Computed values

When KScTi2O6 (potassium scandium titanium oxide) [P4/mmm] is calculated with r2SCAN (remark: doubtful: it includes the strain energy of another functional's geometry), the E_f is -3.10 eV/atom.